Computed values

an Co atom inserted into amorphous TiSi₂O₆ (q = +1, average of the lowest-energy sites of the cells) was studied in r²SCAN (remark: this method missed its lab check; a learned potential made the glass; charge or spin leaves the guest in some cells), where its shortest interatomic distance from Co equals 1.92 angstrom.